DFT results

We ran mBEEF on Pb2Sn2HgS5 (lead tin mercury sulfide) (Cm) (Cm order with 14% unlike pairs) and found that its theoretical energy gap is 0.93 eV.
When Cu3RuF7 (copper ruthenium fluoride) (Cm) is calculated with TASK, the electronic density of states near the Fermi level (within about 0.4 eV) is 0.576 states/eV per atom, the spin polarisation of the electronic states near the Fermi level is -96.41 % and the largest atomic spin magnetic moment is 0.673 Bohr magnetons.
We ran PBEsol on Sc2GaAl3 (R-3m) and found that its single-crystal elastic constant C33 is 182.7 GPa, its single-crystal elastic constant C44 is 73.63 GPa, its VRH Poisson's ratio is 0.193, its longitudinal wave velocity of the polycrystalline aggregate is 7.036 km/s, its shear sound speed (polycrystalline) is 4.340 km/s and its ΘD (elastic) is 549.5 K.
We ran r2SCAN on PtPdNiSi3 (platinum palladium nickel silicide) (Pm) and found that its electronic density of states near the Fermi level (within about 0.4 eV) is 0.253 states/eV per atom.
We ran PBEsol on dolomite (CaMgC2O6) (+1.6% uniaxial strain along [11-20], other dimensions held) (remark: doubtful: two programs disagree under PBEsol) and found that its hole conductivity effective mass (directional harmonic mean) is 4.108 m0.
We ran PBEsol on the Sc-Co-Al compound Sc2CoAl (P4/mmm) and found that its V/N is 16.9 A^3/atom.
When NbVRu3Si2 (niobium vanadium ruthenium silicide) (R3m) is calculated with RPA@r²SCAN, the E_f is -0.53 eV atom⁻¹.
When Au2InSb2 (gold indium antimonide) (P63/mmc) (on the lattice of Au2InBi2) is calculated with MVS (remark: doubtful), the electronic density of states near the Fermi level (within about 0.2 eV) is 0.390 states/eV per atom.
When InAl2C (P63/mmc) (at 2 GPa) is calculated with PBEsol+D3(BJ), the V/N is 14.0 A^3/atom.
When LaGd5IrSe2 (lanthanum gadolinium iridium selenide) (Amm2) is calculated with PBEsol, the V/N is 24.5 A^3/atom.
When Mg3Y2Co2 (Cmmm) (+3.6% shear strain between [100] and [010]) is calculated with r2SCAN, the average nearest-neighbor distance is 2.714 Å, the d_min(Co–first shell) is 2.205 Å and the maximum first-shell bond length around cobalt is 2.238 Å.
When ZrS3 (zirconium sulfide) (P21/m) is calculated with SCAN+rVV10, the electron effective mass m* is 0.78 m0.